Computed values

trigonal HgZnSe2 in No. 156, P3m1 order with 25% unlike pairs
functional: HSE06
theoretical electronic band gap: 0.6 eV